Computed values

## ordered Cd₀.₅Zn₀.₅S₀.₇₅Se₀.₂₅ [Cmm2], +3.6% uniaxial deformation along [010], cell otherwise fixed
r2SCAN+D3(BJ) results
mean electronic relative permittivity: 5.792
long-wavelength refractive index (mean over directions): 2.407

## NaAgCdGeSe₄ [I4̄]
r2SCAN results
remark: doubtful
mean electronic relative permittivity: 6.198
long-wavelength refractive index (mean over directions): 2.490

## CuAlSTe [Cc], biaxial ε∥ = +1%, (001) plane
PBEsol results
remark: doubtful
mean electronic relative permittivity: 8.835
long-wavelength refractive index (mean over directions): 2.972

## Ag₃TaSSe₃ [R3m]
HLE16 results
mean electronic relative permittivity: 3.939
long-wavelength refractive index (mean over directions): 1.985
birefringence (extraordinary less ordinary index): 0.001

## Mg₂Cd₃HgS₆ [P3m1]
PBEsol results
remark: doubtful
mean electronic relative permittivity: 6.114
mean lattice thermal conductivity at 300 K: 4.343 W/(m K)
lattice thermal conductivity across the c axis at 300 K: 5.574 W/(m K)
lattice thermal conductivity along the c axis at 300 K: 1.882 W/(m K)
mean lattice thermal conductivity at 300 K with a single isotope of each element: 4.468 W/(m K)
long-wavelength refractive index (mean over directions): 2.473

## Ba₂Ca₄HfO₈ [I4/mmm]
PBEsol results
mean electronic relative permittivity: 3.816
long-wavelength refractive index (mean over directions): 1.953
birefringence (extraordinary less ordinary index): -0.006

## Al4PAs2Sb [P-4m2]
PBEsol results
remark: doubtful
mean electronic relative permittivity: 9.937
long-wavelength refractive index (mean over directions): 3.152

## PbZn₃TeSeS₂ [Pm]
PBEsol results
mean electronic relative permittivity: 8.628
long-wavelength refractive index (mean over directions): 2.937

## KInCl₃ [R3]
r2SCAN results
mean electronic relative permittivity: 3.119
long-wavelength refractive index (mean over directions): 1.766

## NaBaCaAgBr₆ [R3]
r2SCAN results
mean electronic relative permittivity: 3.137
long-wavelength refractive index (mean over directions): 1.771
birefringence (extraordinary less ordinary index): -0.003

## K₂GeCl₆ [I4/m], sheared by +3% between the [100] and [001] axes
N12 results
mean electronic relative permittivity: 2.847
long-wavelength refractive index (mean over directions): 1.687

## ordered Ba₂NCl₀.₅I₀.₅ [R3̄m]
PBEsol results
remark: doubtful
mean electronic relative permittivity: 5.752
long-wavelength refractive index (mean over directions): 2.398

## CaAl₂B₂O₇ [R32], 2 GPa
EV93 results
mean electronic relative permittivity: 2.430
long-wavelength refractive index (mean over directions): 1.559
birefringence (extraordinary less ordinary index): -0.077

## SrLa₂Te₂F₄ [I4/mmm], at the lattice parameters of SrLa₂Se₂F₄
EV93 results
remark: doubtful
mean electronic relative permittivity: 6.637
long-wavelength refractive index (mean over directions): 2.576

## ordered Sr₀.₅Ca₀.₅BiO₃ [R3]
AM05 results
mean electronic relative permittivity: 4.922
long-wavelength refractive index (mean over directions): 2.219
birefringence (extraordinary less ordinary index): 0.005

## chalcopyrite CuBSe₂
SOGGA11 results
remark: doubtful
mean electronic relative permittivity: 10.30
long-wavelength refractive index (mean over directions): 3.209

## ordered Mg₀.₇₅Cd₀.₂₅F₂ [Immm]
PBEsol results
mean electronic relative permittivity: 2.194
long-wavelength refractive index (mean over directions): 1.481

## RbAlTe₂ [C2/c]
r2SCAN results
mean electronic relative permittivity: 4.428
long-wavelength refractive index (mean over directions): 2.104

## BaSrCdF₆ [Imm2]
GAM results
mean electronic relative permittivity: 2.392
long-wavelength refractive index (mean over directions): 1.547

## YCuSnS3 [Ama2]
PBEsol results
mean electronic relative permittivity: 10.26
long-wavelength refractive index (mean over directions): 3.203

## K₃In₂I₅ [C2/m]
r2SCAN results
mean electronic relative permittivity: 3.857
long-wavelength refractive index (mean over directions): 1.964

## TlGaCl₃F₃ [P1]
PBEsol results
remark: doubtful
mean electronic relative permittivity: 4.046
long-wavelength refractive index (mean over directions): 2.011

## Mg₃Zn₃S₂Se₂Te₂ [P1]
r2SCAN results
mean electronic relative permittivity: 5.409
long-wavelength refractive index (mean over directions): 2.326

## ordered Ba₀.₂₅Sr₀.₇₅ZnO₂ [Pm]
r2SCAN results
mean electronic relative permittivity: 3.943
long-wavelength refractive index (mean over directions): 1.986

## RbLi₂InCl₆ [R3̄]
r2SCAN+D3(BJ)-ATM results
mean electronic relative permittivity: 2.515
long-wavelength refractive index (mean over directions): 1.586
birefringence (extraordinary less ordinary index): -0.094

## FrKBrCl [P2/m]
r2SCAN results
mean electronic relative permittivity: 2.449
long-wavelength refractive index (mean over directions): 1.565

## Ba3Sc4O9 [R-3], +4.5% biaxial strain in the (11-20) plane, other dimensions held
r2SCAN results
mean electronic relative permittivity: 4.263
long-wavelength refractive index (mean over directions): 2.065

## Cs₂CaI₄ [I4/mmm]
PBEsol results
mean electronic relative permittivity: 3.250
long-wavelength refractive index (mean over directions): 1.803
birefringence (extraordinary less ordinary index): -0.011

## ordered GaP₀.₇₅As₀.₂₅ [P3m1], biaxial ε∥ = -1%, (112̄0) plane
r2SCAN results
remark: doubtful
mean electronic relative permittivity: 9.511
long-wavelength refractive index (mean over directions): 3.084

## AuBGeO4 [I-4]
PBEsol results
remark: doubtful
mean electronic relative permittivity: 4.646
long-wavelength refractive index (mean over directions): 2.155

## Lu₂Si₂Se₇ [C2/m]
N12 results
remark: doubtful
mean electronic relative permittivity: 8.116
long-wavelength refractive index (mean over directions): 2.849

## Sr₃CaZn₂N₃Cl₃ [Cm]
r2SCAN results
mean electronic relative permittivity: 4.665
long-wavelength refractive index (mean over directions): 2.160